SbSiTe2 [P-3m1], no spin / r2SCAN+rVV10 / formation energy 0.04 eV/atom
Sc₃ZrN₄ (scandium zirconium nitride) [P2/c] / r2SCAN / formation energy -2.16 eV/atom
BiGeS₄ [P2/c] / r2SCAN+rVV10 / formation energy -0.35 eV/atom
Cu5MgO8 [P-1] / r2SCAN / formation energy -0.97 eV/atom
NiTi₄N₃ (nickel titanium nitride) [P6₃/mmc] / r2SCAN / formation energy -1.51 eV/atom
NiScAlS₄ (nickel scandium aluminum sulfide) [Cc] / r2SCAN+rVV10 / formation energy -1.34 eV/atom
L10 MnPd / r2SCAN / formation energy -0.55 eV/atom
BaWF₈ (barium tungsten fluoride) [P2₁2₁2₁] / r2SCAN / formation energy -3.31 eV/atom
NbMn₃Ir₅ intermetallic [R3] / r2SCAN / formation energy -0.33 eV/atom
Ti₇TaC₈ (titanium tantalum carbide) [Fm-3m] / r2SCAN / formation energy -0.98 eV/atom
SrLaFeMoO₆ [P2₁] / r2SCAN+U / formation energy -2.71 eV/atom
ScRuN (scandium ruthenium nitride) [Ibam] / r2SCAN / formation energy -1.36 eV/atom
MnCo₂CuInSi [P4mm] / r2SCAN / formation energy -0.29 eV/atom
BaNi₂P₂ (barium nickel phosphide) [I4/mmm] / r2SCAN / formation energy -0.89 eV/atom
SrSc₂TiS₆ (strontium scandium titanium sulfide) [Cmcm] / r2SCAN / formation energy -2.05 eV/atom
Pb3Cu3(PO4)4 [C2/c] / r2SCAN+rVV10 / formation energy -1.91 eV/atom